Computed values

compound; space group; case; theory; volume [Å³ per atom]
HgCdSTe; P2; +1.5% (100) biaxial strain; PBE; 29